1. GaAl5As6 in Pmm2, -1.2% biaxial strain in the (001) plane: PET-OMAD-S (machine-learned potential) volume 23 Å³/atom
2. MgRb₂IBr₃ in Immm, at p = 1.5 GPa: DFT-PBEsol volume 34 Å³/atom